Simulation summary

According to r2SCAN + transition-state theory, oxygen vacancy in 10:1:1 amorphous In-Ga-Zn oxide (In:Ga:Zn cation ratio) (structure 4, 177 atoms per cell) (remark: a learned potential made the glass; not checked against measurements; a lower path may be missing) has a log10 of the defect's diffusivity in cm²/s (charge +2, at 100 °C) of -18.1, a log10 of the defect's diffusivity in cm²/s (charge +2, at 200 °C) of -14.8, a log10 of the defect's diffusivity in cm²/s (charge +2, at 300 °C) of -12.7 and a log10 of the defect's diffusivity in cm²/s (charge +2, at 400 °C) of -11.3.
According to rev-vdW-DF2, surface decomposition of SiHBr* to SiH* + Br* on the Si termination of TiSi2(111) in the C54 phase (remark: this method missed its lab check) has an activation barrier from the adsorbed reactant of 0.50 eV.
According to DD-r2SCAN, Mg on Al's site in wurtzite AlN in P63mc (in its lowest form at each charge) (remark: not checked against measurements) has a relaxation volume (charge -1, Fermi level at the valence band top) of 5.0 Å³, a relaxation volume (charge -1, Fermi level at the conduction band bottom) of -2.1 Å³, a slope of the formation energy with tensile biaxial strain in the (001) plane (charge -1, Fermi level at the valence band top) of -225 meV/% and a slope of the formation energy with tensile strain under uniaxial stress along [100] (charge -1, Fermi level at the valence band top) of -80 meV/%.
At the HSE06 on r2SCAN+rVV10 geometries level, substitutional tantalum at the Hf site in the 180° polarization domain wall lying on (010) in Pca2_1 Hf0.5Zr0.5O2 (Pbca-like DW, reversed tetragonal mode, in-register polar layers, c-layered cations, q = +1, defect at nonpolar parent position (0, 0, 0), A_DW = 53 Å² per defect) (remark: not checked against measurements; uncorrected for its images' field, which can attract the wall) shows a binding energy to the wall (positive if they attract) of -0.006 eV and a size of its energy difference between the two domains of 0.002 eV.
At the ωB97X-D3(BJ) level, gaseous Mo(NtBu)(NH2)⁻ (triplet, anion of: amido(tert-butylimido)molybdenum) shows a shortest Mo-N distance (center to ligand) of 1.747 Å, a longest Mo-N distance (center to ligand) of 2.025 Å and a N-Mo-N angle of 152 degrees.
At the HSE06 (relaxed in HSE06) + transition-state theory with r2SCAN prefactors level, interstitial H in amorphous Ga-Zn oxide (Ga:Zn = 2:1) (mean over samples) (remark: a learned potential made the glass; the activation energy is too high, to judge by measurements) shows an activation energy of the defect's diffusivity (charge +1, 100 to 400 °C) of 1.21 eV.
At the transition-state theory on optB88-vdW//r2SCAN+rVV10 level, the reaction MoO2Cl* + H2 → (MoO2Cl·H2)* (with its H-H bond parted) on amorphous WO3 with 4.1 OH per nm² (a model of tungsten's native oxide), carrying the product of O-H* + MoO2Cl2 → O-MoO2Cl* + HCl (surface cell area 1.46 nm², p = 10 Pa) (remark: not checked against measurements; a spin crossing wasn't calculated; one patch of a glass that a learned potential made; the path was followed in a higher electronic state; the precursor's own reaction is doubtful; with estimated vibrations) shows a log10 of the rate constant of the reaction from the adsorbed state in s⁻¹ (250 °C) of -7.1.
At the ωB97M-V//ωB97X-D3(BJ) level, gas-phase fragmentation of the AlHBr⁻ anion to H⁻ and neutral AlBr (remark: not checked against measurements) shows a dissociation energy at 0 K of 2.36 eV.
According to optB88-vdW//r2SCAN+rVV10, the reaction Hthd → thd* + H* (by O-H scission; Hthd = 2,2,6,6-tetramethyl-3,5-heptanedione (enol)) on pristine Mo(110) (simulation cell cross-section 1.54 nm²) (remark: not checked against measurements) has a reaction energy (from the separated reactants to the adsorbed products) of -4.03 eV.
At the LAK + Boltzmann transport with a constant relaxation time level, Y5Pt3 in P6_3/mcm (geometry optimized at the r²SCAN level) (remark: the same calculation in r2SCAN missed its lab check on Hall coefficients for a constant mean free path; the mean Hall coefficient's sign depends on the scattering that is assumed; so anisotropic that a polycrystal's value can lie far from the mean) shows an ordinary weak-field Hall coefficient at 295 K (negative if electron-like) (field along a) of 0.935 ×10⁻¹⁰ m³/C, an ordinary weak-field Hall coefficient at 295 K (negative if electron-like) (field along c) of -1.54 ×10⁻¹⁰ m³/C and an ordinary weak-field Hall coefficient at 295 K (negative if electron-like) (averaged over directions) of 0.110 ×10⁻¹⁰ m³/C.
According to GGA-PBEsol, the band of the As-H stretch of AsH2 bonded to Si (the lower in wavenumber of 2 such; one mode per cell) at the reacting site after the step AsH3(g) → AsH2* + H* (at the two atoms of one dimer (bare Si and bare Ge)) on clean, 2×1-reconstructed (001) face of silicon (supercell cross-section 2.4 nm²) (remark: the product may have lower forms) has a mean length of the stretching bonds of 1.542 Å.
At the r2SCAN+rVV10 level, tetragonal (P42/nmc) Hf0.5Zr0.5O2 with Ge on 3.12% of the cation sites and uncompensated vacancies on 3.12% of the O sites (stress-free, one quasi-random Zr16Hf15GeO62 cell) (remark: this method missed its lab check; linear only in small fields; functionals disagree widely) shows a mean static permittivity (at fixed strain) of 58.8, a lowest principal static permittivity (at fixed strain) of 19.4, a middle principal static permittivity (at fixed strain) of 69.9 and a highest principal static permittivity (at fixed strain) of 87.0.
According to LAK on r2SCAN geometries, an O vacancy holding one H (charge 0; with one electron trapped on metals) in InGaZnO4 (amorphous, low density, 5.53 g/cm³) (remark: not checked against measurements; a learned potential made the glass; such forms are almost never the stable ones; some sites may ionize in a larger cell) has a standard deviation of the whole ESR pattern from In, Ga and H hyperfine splittings (mean over 16 sites) of 462.0 mT, a standard deviation of the whole ESR pattern from In, Ga and H hyperfine splittings (lowest of 16 sites) of 57.4 mT, a standard deviation of the whole ESR pattern from In, Ga and H hyperfine splittings (highest of 16 sites) of 934.0 mT and a scatter (1σ) of the standard deviation of the whole ESR pattern from In, Ga and H hyperfine splittings (over 16 sites) of 202.2 mT.
At the scalar-relativistic PBE0 level, a free pair of neutral selenium and bismuth atoms (zero of energy at infinitely separated atoms, lowest electronic state obtained) (remark: not checked against measurements; lacks spin-orbit coupling, which matters here) shows an interaction energy (1.1 Å apart) of 159.5 eV, an interaction energy (1.2 Å apart) of 104.0 eV, an interaction energy (1.3 Å apart) of 68.45 eV, an interaction energy (1.4 Å apart) of 44.95 eV, an interaction energy (1.5 Å apart) of 29.06 eV and an interaction energy (1.6 Å apart) of 18.17 eV.
According to r²SCAN, Cl at 12.3 atoms per nm² sandwiched between hcp Ru(0001) leads (layers listed bottom to top, close-packed directions aligned) (remark: an idealized interface) has a net Bader charge per area of the Cl of -5.9 e/nm².
At the transition-state theory on rev-vdW-DF2//r2SCAN+rVV10 level, the reaction nPrCOOH → C4H7O* + O* + H* (in which further bonds part too; nPrCOOH = butanoic acid) on pristine W(110) (surface cell area 1.13 nm², p = 10 Pa) (remark: this method missed its lab check on sticking probabilities; other bonds change too; with estimated vibrations) shows a log10 of the reverse rate constant in s⁻¹ (250 °C) of -18.0.
At the HSE level, oxygen vacancy near the a-HfO2/a-InGa3Zn2O8 interface (0.7 Å into the amorphous InGa3Zn2O8 from interface 1, total charge +2, reaction: H in the O vacancy + H on a nearby anion → the vacancy + H2) (remark: one path at one site in one model; the H2 is bound to the site; the reactants have a lower arrangement; not checked against measurements) shows a forward barrier of 1.12 eV.
According to r2SCAN+rVV10//rev-vdW-DF2, the reaction CH2C(O)CHCHCHCH* + O* → CH2C(O)CHCCHCH* + OH* on Rh(111) (remark: not checked against measurements; the slab's lower magnetic state isn't used) has a reaction energy (each species adsorbed separately) of 0.10 eV.
According to LAK on r2SCAN geometries, an O atom (bonded to 2 In, 1 Ga and 1 Zn at 1.91 to 2.19 Å) in amorphous In-Ga-Zn oxide (In:Ga:Zn = 2:1:1) (defect-free, quenched sample 5) (remark: such values missed their lab check; a learned potential made the glass) has a quadrupole coupling C_Q of ¹⁷O of 1.65 MHz.
According to GGA-PBEsol, Ge_{i} diffusion in cubic Y2O3 (path: the lowest for long-range travel, charge 0) (remark: a rival form or path lies close; not checked against measurements) has a migration volume (positive if pressure raises the barrier) of 1.1 Å³, a slope of the migration barrier with tensile biaxial strain in the (001) plane (minimum over orientations) of -142 meV/%, a slope of the migration barrier with tensile biaxial strain in the (001) plane (maximum over orientations) of 137 meV/%, a slope of the migration barrier with tensile strain under uniaxial stress along [110] (minimum over orientations) of -85 meV/% and a slope of the migration barrier with tensile strain under uniaxial stress along [110] (maximum over orientations) of 90 meV/%.
At the PBEsol on HSE06 geometries level, Sn on Ga's site with added H (charge +2; 3.1 Å into the amorphous InGaZnO4 from the interface; nearest its centre are O at 1.0 Å, H at 1.4 Å and Sn at 1.4 Å) in a stack of amorphous SiO2 film on amorphous InGaZnO4 (remark: atoms' shifts narrowly missed their lab check; one small model of the interface) shows an initial-state O 1s binding-energy shift caused by the defect (one atom 1.0 Å from the defect's centre) of 0.69 eV, an initial-state O 1s binding-energy shift caused by the defect (one atom 2.1 Å from the defect's centre) of 0.89 eV, an initial-state O 1s binding-energy shift caused by the defect (one atom 2.3 Å from the defect's centre) of 1.69 eV, an initial-state O 1s binding-energy shift caused by the defect (one atom 2.7 Å from the defect's centre) of 0.88 eV, an initial-state Ga 2p binding-energy shift caused by the defect (one atom 2.7 Å from the defect's centre) of 0.47 eV and an initial-state In 3d binding-energy shift caused by the defect (one atom 3.1 Å from the defect's centre) of 0.63 eV.
At the harmonic transition-state theory on optB88-vdW//rev-vdW-DF2 level, the reaction CH2NH2* → CH2NH* + H* on Si-terminated ZrSi2(021) (axes c < a < b) (remark: the same calculation in rev-vdW-DF2 missed its lab check on barriers) shows a log10 of the forward rate constant in s⁻¹ (200 °C) of 1.2, a log10 of the forward rate constant in s⁻¹ (300 °C) of 3.3, a log10 of the forward rate constant in s⁻¹ (400 °C) of 4.8 and a log10 of the backward rate constant in s⁻¹ (300 °C, per site at unit coverages) of 3.0.
At the r2SCAN+rVV10 level, charge-compensated La-doped tetragonal Hf0.5Zr0.5O2 (P42/nmc) with La on 12.5% of cation sites and vacancies on 3.12% of O sites (epitaxially strained to the (111) plane of the polar phase at +2% biaxial strain, in its own lowest-energy orientation, single Hf14Zr14La4O62 SQS) (remark: the tetragonal cell is distorted, and is tetragonal only on average) shows an effective coordination number of La of 7.7, a mean bond length of La of 2.459 Å, an effective coordination number of Hf of 6.5, a mean bond length of Hf of 2.142 Å, an effective coordination number of Zr of 6.3 and a mean bond length of Zr of 2.142 Å.
According to GGA-PBEsol, N on C's site in 3C-SiC in F-43m (charge +1) has a distance from N to Si (the 4 nearest Si) of 1.91 Å and a stretching force constant between N and Si (the 4 nearest Si) of 4.3 eV/Å².